Calculated properties

WSTe/MoS2 van der Waals heterostructure | r²SCAN+rVV10 with HSE06 band edges | CBM of WSTe relative to MoS2: 1.10 eV
KHgF3(100) (Pm-3m)/BaSnO3(100) (Pm-3m) interface | r²SCAN+rVV10 with HSE06 band edges | VBM of KHgF3 relative to BaSnO3: 0.560 eV | CBM of KHgF3 relative to BaSnO3: 0.142 eV
La0.5Bi0.5Al0.75Sc0.25O3/LaAlO3 on La0.5Bi0.5Al0.75Sc0.25O3(001) | a dielectric-dependent hybrid+SOC | VBM of La0.5Bi0.5Al0.75Sc0.25O3 relative to LaAlO3: 0.293 eV | calculated band gap of La0.5Bi0.5Al0.75Sc0.25O3: 3.94 eV | calculated band gap of LaAlO3: 5.49 eV
R-3m KNdTe2(10-14) on Pbcn AlTaO4(010) | r²SCAN+rVV10 | separation work: 1.22 J m-2 | closest atomic contact across the interface: 2.49 Å | interfacial dipole: -0.0895 eV
Y3TaO7(110) (C2221) on top of ZrO2(101) (P42/nmc) | r²SCAN+rVV10 | separation work: 2.96 J m-2 | closest atomic contact across the interface: 2.03 Å | interfacial dipole: -0.336 eV
SeO2(100) (P42/mbc) on top of GdTaO4(001) (P2/c) | r²SCAN+rVV10 | separation work: 0.689 J m-2 | closest atomic contact across the interface: 1.73 Å | interfacial dipole: 0.298 eV
NdRhO3(001) (Pnma)/BaTiO3(110) (P4mm) interface | r²SCAN+rVV10 with HSE06 band edges (remark: 4f levels left out) | VBM of NdRhO3 relative to BaTiO3: 1.39 eV | CBM of NdRhO3 relative to BaTiO3: 0.370 eV
InP(110) (F-43m)/BN(110) (F-43m) interface | r²SCAN+rVV10 with HSE06 band edges | VBM of InP relative to BN: 1.78 eV | CBM of InP relative to BN: -2.63 eV